Calculated properties

| compound | symmetry | theory | main component V_zz of the EFG tensor at Cu [×10²¹ V/m²] | EFG asymmetry parameter η at the Cu site | magnitude of C_Q(Cu) [MHz] | maximum copper nuclear quadrupole resonance (NQR) frequency [MHz] |
|---|---|---|---|---|---|---|
| triclinic C10H12CuN4O6S2 | P-1 | r²SCAN+rVV10 | -8.47 | 0.04 | 45.0 | 22.5 |